Computed values

Compound, Space group, Case, Method, Remark, Result
Sn2GeSe6, C2/m, -, r²SCAN+D3(BJ), -, lattice constant a 14.01 Å; lattice constant b 3.751 Å; lattice constant c 9.003 Å; density 5.728 g/cm³; mean distance to the nearest neighbour 2.631 Å; β of the conventional cell 106.2 °
BiBO3, P21/c, "Sb substituting for Bi, 1 in every 8 substituted", HSE06, -, lattice constant a 6.623 Å; lattice constant b 5.082 Å; lattice constant c 8.414 Å; mean distance from the doped site to its 6 nearest neighbours 2.384 Å; change in volume per atom 0.279 %
Zn3Au2Sc2, C2/m, -, r²SCAN, -, lattice constant a 9.472 Å; lattice constant b 4.339 Å; lattice constant c 6.368 Å
V2MnRu3, P4/mmm, -, r²SCAN, not the ground state, lattice constant a 3.005 Å; lattice constant c 9.026 Å; density 9.372 g/cm³; mean distance to the nearest neighbour 2.560 Å; shortest distance between two atoms 2.514 Å
Co2FeAl, Fm-3m, "Ru substituting for Co, 6.25% Ru", r²SCAN, -, lattice constant a 5.680 Å; mean distance from the doped site to its 8 nearest neighbours 2.501 Å; change in volume per atom 1.137 %
CaPdF4, I4/mcm, "Sc substituting for Ca, 1 in 4", r²SCAN, -, lattice constant a 5.420 Å; lattice constant c 10.68 Å; mean distance from the doped site to its 8 nearest neighbours 2.156 Å; change in volume per atom -2.503 %
Sr5Ca2, C2/m, "Hf substituting for Ca, 1 in 8", r²SCAN, -, lattice constant a 13.13 Å; lattice constant b 5.840 Å; lattice constant c 9.394 Å; mean distance from the doped site to its 12 nearest neighbours 3.997 Å; change in volume per atom -3.283 %
Co5Fe3, P4mm, -, r²SCAN, -, lattice constant a 2.819 Å; lattice constant c 11.36 Å
Li2MnSnSe4, I-4, "Cr substituting for Mn, 1 in 4", r²SCAN, -, lattice constant a 6.027 Å; lattice constant c 11.23 Å; mean distance from the doped site to its 4 nearest neighbours 2.508 Å; change in volume per atom -0.171 %
Ru2LaSb2, Cmme, -, r²SCAN, -, lattice constant a 6.460 Å; lattice constant b 6.463 Å; lattice constant c 10.37 Å
Sr3MgAl8, R3m, "Sn substituting for Al (site 2 of 4), 1 in 32", r²SCAN, -, lattice constant a 5.708 Å; lattice constant c 28.68 Å; mean distance from the doped site to its 6 nearest neighbours 3.050 Å; change in volume per atom 0.863 %
ULi6O6, R-3m, "Na substituting for Li, doped with 8.33% sodium", HSE06, -, lattice constant a 8.469 Å; lattice constant c 7.442 Å; mean distance from the doped site to its 4 nearest neighbours 2.147 Å; change in volume per atom 3.454 %
NbZrPb2O6, R3m, "Bi substituting for Pb (site 1 of 2), 1 in every 8 substituted", r²SCAN, -, lattice constant a 5.859 Å; lattice constant c 14.19 Å; mean distance from the doped site to its 3 nearest neighbours 3.003 Å; change in volume per atom -0.121 %
Al2ScYN4, R3m, -, r²SCAN, -, lattice constant a 3.108 Å; lattice constant c 30.42 Å
Hg3Se2Te, Pmm2, "Sb substituting for Te, 1 in every 4 substituted", r²SCAN, -, lattice constant a 4.375 Å; lattice constant b 13.41 Å; lattice constant c 6.409 Å; mean distance from the doped site to its 4 nearest neighbours 2.727 Å; change in volume per atom -0.454 %
InCuGeO4, Cc, "Sn substituting for Ge, 1 in every 4 substituted", r²SCAN, -, lattice constant a 6.597 Å; lattice constant b 10.36 Å; lattice constant c 6.310 Å; mean distance from the doped site to its 4 nearest neighbours 1.980 Å; change in volume per atom 1.326 %